* thermal ALD of TiAl on Al-terminated γ-TiAl(110) from TiI4, then Al(N(CH3)2)3, then H2, doses: 10 Pa for 2 s then 100 Pa for 10 s then 100 Pa for 10 s, with 5 s purges: a mean-field microkinetic model on RPBE//rev-vdW-DF2 (worse than guessing on published processes) (remark: this model missed its lab check; saturation is unsure, as dense layers rebuild the surface; self-limited growth, off the film's composition; not yet steady) net Al growth per cycle (200 °C) 0.089 atoms/nm², net Ti growth per cycle (200 °C) 0.20 atoms/nm²
* dissociative electron attachment to gas-phase SnHF2 yielding H⁻ and SnF2: CCSD(T)//ωB97X-D3(BJ) (remark: not checked against measurements) thermochemical threshold energy at 0 K 0.05 eV
* gaseous IrO2I2, name: diiododioxoiridium: ωB97M-V without VV10//ωB97X-D3(BJ) (remark: not checked against measurements) mean static electronic polarizability 17.0 Å³
* cobalt (Co) [Fm-3m], unsupported 2.2-nm-thick nanosheet with (111) faces, made, 11 atomic layers: RPBE on rescaled PBEsol geometries largest atomic magnetic moment 1.76 μB, lowest atomic magnetic moment (negative if opposed to the largest) 1.69 μB, net sum of the atomic magnetic moments (per 11-atom cell) 18.81 μB
* HfZrO4 [Pc], interstitial H next to interstitial O, polar orthorhombic phase, Hf and Zr in alternate (001) planes, charge -3: DFT (r2SCAN) Bader charge of O (one atom 1.2 Å from the defect's centre) -1.25 e, Bader charge of Zr (one atom 1.6 Å from the defect's centre) 2.56 e, Bader charge of Zr (one atom 1.8 Å from the defect's centre) 2.62 e, Bader charge of O (one atom 2.0 Å from the defect's centre) -1.29 e, Bader charge of O (one atom 2.1 Å from the defect's centre) -1.31 e, Bader charge of O (one atom 2.5 Å from the defect's centre) -1.31 e
* dimolybdenum nitride (Mo2N) [I41/amd], O randomly substituted for N, 12.0 per 100 lattice sites, or 36% of the N sites: r²SCAN on PBEsol geometries (remark: the perfect host distorts too; even the perfect host changes shape in PBEsol, so it may not keep this structure; a cell changed shape, which a film might not allow) density of states at the Fermi level 0.63 states/(eV atom)
* dried amorphous SiO2 substrate with exposed, strained silicon sites and 1.4 × 10¹⁴ free OH groups per cm², O atom (bonded to H and C; accepting an H bond from O, donating an H bond to O) of intact adsorbed tBuCOOH, coverage 0.69 per nm²: PBEsol ΔSCF on r²SCAN+rVV10 geometries (remark: its lab check passed, but had no case like this; one small patch, and a learned potential made the glass; the surface is metastable, as it has a lower form; at best metastable, as a reacted form is lower) core-level O 1s binding energy (from the vacuum level of the adsorbate-free surface, calibrated to one measured line) 539.89 eV, core-level O 1s binding-energy shift (relative to the substrate's own line) 1.72 eV
* amorphous In-Ga oxide (In:Ga = 3:1), Ga atom (bonded to 5 O; 3.46 Å from the defect) at interstitial H (charge -1; as H on metal; nearest metals In at 1.8 Å, In at 2.0 Å, Ga at 3.3 Å, Ga at 3.4 Å and Ga at 3.5 Å): DFT (r2SCAN) (remark: not checked against measurements; a learned potential made the glass; usually not the lowest form at this charge; includes a lasting rearrangement of the glass; without the cell's charged background, about 0.2 eV higher per unit of positive charge; with the core hole its sign may differ) initial-state Ga 1s binding-energy shift (relative to its element's mean in the defect-free film) -0.25 eV, initial-state Ga 1s binding-energy shift (relative to the same atom without the defect) -0.16 eV